* Mg₂NiZnGe₂ (P4̄m2, #115), (100) slab, spin-paired calculation: DFT-PBEsol surface energy per unit area 1.04 J/m²
* ScTi2Ru3 (P4/mmm), (103) surface: DFT-PBEsol surface energy per unit area 2.65 J/m²
* ScZrNi4B4C2 (P4mm), (110) surface, no spin: DFT-r2SCAN surface energy per unit area 2.03 J/m²
* siliceous ferrierite (SiO₂) (Immm, #71), (001) slab: DFT-r2SCAN (remark: may be polar) surface energy per unit area 1.16 J/m² [experimental value: SiO2 (phase not stated): mean surface energy = 0.287 J/m² (surface free energy in vacuo)]